With GFN1-xTB (tight binding), we obtain for Al4As3Sb [Cm, No. 8] (remark: without LO-TO splitting) a highest Γ-point phonon frequency of 393 cm-1.